Computed values

With r²SCAN+rVV10, we obtain for La4YON4 (R-3m) a crystal density of 6.87 g/cm^3, an energy relative to the most stable decomposition products of 27 meV/atom, an atomization energy per atom of 6.34 eV/atom and a Fermi-level density of states of 0.19 per eV per atom. Calculations on V3Ca2Sr3O13 (P-1) with r²SCAN+U yield a crystal density of 3.86 g/cm^3 and an energy relative to the most stable decomposition products of 12 meV/atom.